{"formula": "CoB", "sg": "Pnma, no. 62", "xc": "r2SCAN meta-GGA", "shear modulus μ [GPa]": 165, "Young's modulus E [GPa]": 424}
{"formula": "TiPd4In3", "sg": "I4/mmm, no. 139", "xc": "r2SCAN meta-GGA", "mass density [g/cm^3]": 10.02, "energy relative to competing phases [meV/atom]": -5, "atomization energy per atom [eV/atom]": 4.14, "density of states at the Fermi level [per eV per atom]": 0.34}
{"formula": "Ta2OsB2(101) surface", "sg": "P4/mnc, no. 128", "xc": "BEEF-vdW, on RPBE's structures", "CO adsorption energy (BEEF-vdW) [eV]": -1.66}
{"formula": "CoGa3(NO2)4(NO3)16", "sg": "C2, no. 5", "xc": "HSE06 hybrid DFT", "theoretical band gap [eV]": 3.36}
{"formula": "OF2", "sg": "Aea2, no. 41", "xc": "HSE06 hybrid DFT", "theoretical lowest direct bandgap [eV]": 5.64}
{"formula": "Hg7Cd24InSe32", "sg": "P-43m, no. 215", "xc": "r²SCAN+rVV10", "ΔE_f [eV/atom]": -0.61}
{"formula": "CdInPS", "sg": "I2_12_12_1, no. 24", "xc": "r2SCAN meta-GGA", "shear modulus μ [GPa]": 24, "Young's modulus E [GPa]": 63}
{"formula": "LiMoO3", "sg": "Cc", "xc": "r²SCAN+U", "mass density [g/cm^3]": 4.90, "energy relative to competing phases [meV/atom]": 91}
{"formula": "CeB4(221) surface", "sg": "P4/mbm, no. 127", "xc": "r2SCAN meta-GGA", "γ_surf [J m⁻²]": 1.95}
{"formula": "Sr8AuBi5", "sg": "I-4, no. 82", "xc": "r²SCAN+rVV10", "V/N [Å3/atom]": 36.3}
{"formula": "Zr4CN3", "sg": "R-3m", "xc": "r2SCAN meta-GGA", "K_0 [GPa]": 253}
{"formula": "L12 ScPt3", "sg": "Pm-3m", "xc": "DFT (PBEsol)", "shear modulus μ [GPa]": 107, "Young's modulus E [GPa]": 277}
{"formula": "CaFe2Si2", "sg": "I4/mmm, no. 139", "xc": "r2SCAN meta-GGA", "elongation of the Wulff shape": 1, "flatness of the equilibrium crystal shape": 1.212, "mean specific surface energy of the Wulff polyhedron [J m⁻²]": 1.42, "formation energy at a particle size of 5 nm [eV/atom]": -0.173, "ECS sphericity": 0.94}
{"formula": "HfSnO3", "sg": "Pbam, no. 55", "xc": "HSE06 hybrid DFT", "remark": "without LO-TO splitting", "highest phonon wavenumber at q = 0 (without LO–TO splitting) [cm^-1]": 802}
{"formula": "TiPdSi", "sg": "Pnma, no. 62", "xc": "r2SCAN meta-GGA", "ΔE_f [eV/atom]": -0.87}
{"formula": "TaMoB(061) surface", "sg": "Cmcm, no. 63", "xc": "r2SCAN meta-GGA", "work function Φ [eV]": 4.66}